When VO2(B) (C2/m) is calculated with r2SCANh (remark: the magnetic order is undecided), the largest site-resolved magnetic moment is 0.86 Bohr magnetons and the magnetization is 0.35 T.